DFT results

## surface reaction cyclo[CH2CH2CH2CH2CH](ads) → cyclo[CH2CH2CH2CHCH](ads) + H(ads) on Mo(321)
optB88-vdW//rev-vdW-DF2 results
remark: not checked against measurements
reaction energy E_rxn, non-interacting separate adsorbates: -0.41 eV

## non-crystalline SiCN hydrogenated to 21 at.% H (cell formula Si46N32C26H28), reaction Si-N + NH3 → Si-NH2 + H-N of one molecule with one Si-N bond, one site chosen for a low TS energy: bond length 1.84 Å, Si under attack bound to 1 N and 3 C, departing N bound to 3 Si at 84° and 132° from the bond
rev-vdW-DF2 on r²SCAN+rVV10 geometries results
remark: the same calculation in r2SCAN+rVV10 missed its lab check on reaction energies; the glass is a bond-switching model; this glass's gap and easiest reactions may be those of defects
reaction energy relative to the gas-phase molecule and the pristine glass (negative = exothermic): -0.74 eV

## amorphous SiO2 with 4.1 OH per nm², reaction [C2H3O2]* + Ta(NMe2)5 → NMe2* + [C2H3O2]Ta(NMe2)4 (Ta(NMe2)5 = pentakis(dimethylamido)tantalum) at a full inhibitor layer of acetic acid (bound by AcOH + OH* → C2H3O2* + H2O; 3.4 per nm²), less one molecule per cell,, 1.45 nm² cell
optB88-vdW//r²SCAN+rVV10 results
remark: not checked against measurements; one patch of a glass that a learned potential made; the slab has a lower form
ΔE_rxn (separated reactants → adsorbed products): -1.10 eV

## Ge(001)-(2×1) with no spectator adsorbates around the reaction site, reaction H* + H* → H2(g) (recombinative desorption) at neighbouring atoms of two dimers in one row (Ge-H and Sn-H), surface cell area 2.56 nm²
RPBE//r²SCAN+rVV10 results
remark: not checked against measurements
ΔE to the non-interacting products (reaction energy): 0.14 eV
reaction energy with products still adsorbed: 0.24 eV
desorption energy of the gaseous product: -0.10 eV

## bare Ru(0001) slab, reaction Hf(NO3)4 → HfN4O12* (with its ring open) at a full inhibitor layer of (dimethylamino)trimethylsilane (bound by SiMe3(NMe2) → SiC5H14N* + ½ H2; 1.9 per nm²), less one molecule per cell,, 1.57 nm² surface unit cell
optB88-vdW//r²SCAN+rVV10 results
remark: not checked against measurements; other bonds change too
ΔE_rxn (separated reactants → adsorbed products): -9.50 eV

## Cu2O(100) with 5.6 bridging OH per nm² (a model of copper's native oxide), reaction Zr(NMe2)4 → Zr(NMe2)3* + NMe2* (with further changes of bonds; Zr(NMe2)4 = tetrakis(dimethylamido)zirconium), 1.43 nm² cell
r²SCAN+rVV10 results
remark: not checked against measurements; other bonds change too
ΔE_r for forming the adsorbed products from the non-interacting reactants, with the surface annealed: -2.19 eV

## reaction NH* + O* → OH* + N* on Ni/Si-terminated NiSi(010) (axes b < a < c)
RPBE//rev-vdW-DF2 results
remark: not checked against measurements
reaction energy E_rxn, non-interacting separate adsorbates: 0.63 eV

## clean TiN(100), reaction MoO2Br2 → MoO2Br* + Br* at a full inhibitor layer of acetylacetone (enol) (bound by Hacac → C5H7O2* + ½ H2; 3.4 per nm²), less one molecule per cell,, 1.78 nm² surface unit cell
r²SCAN+rVV10 results
remark: not checked against measurements
ΔE_rxn (separated reactants → adsorbed products): -4.69 eV

## the reaction CH3NCCH2* → CH3N* + CH2C* on Al/Sc-terminated Al3Sc(111)
rev-vdW-DF2 results
remark: not checked against measurements
reaction energy E_rxn, non-interacting separate adsorbates: -0.52 eV

## Rh(111) with a terrace Br coverage of 1.0 nm⁻², etch step *RhBr + *Br → RhBr2(g) (the Rh is an adatom, and takes Br from the terrace), surface unit cell of 0.99 nm²
r²SCAN+rVV10 results
remark: not checked against measurements; r2SCAN+rVV10's magnetism here may be an artefact
ΔE_rxn (to adsorbed products): -0.21 eV

## Si(001)-(2×1) with no spectator adsorbates around the reaction site, reaction CH3* + H* → CH4(g) (recombinative desorption) at neighbouring atoms of two dimers in one row (Si-CH3 and Ge-H), surface cell area 2.36 nm²
HSE06-D3(BJ)//r²SCAN+rVV10 results
remark: not checked against measurements
ΔE to the non-interacting products (reaction energy): 1.23 eV
reaction energy with products still adsorbed: 1.01 eV
desorption energy of the gaseous product: 0.23 eV

## bare C54-TiSi2(001), reaction C4H10O3P* → C4H9* + HO3P* at a full inhibitor layer of butylphosphonic acid (bound by BuPO3H2 → PC4H10O3* + H*; 3.8 per nm²), 1.57 nm² cell
optB88-vdW//r²SCAN+rVV10 results
remark: r2SCAN+rVV10 missed its lab check on layers' densities and losses; the products may lie far above their lowest places; the slab has a lower form
reaction energy excluding product desorption: 1.95 eV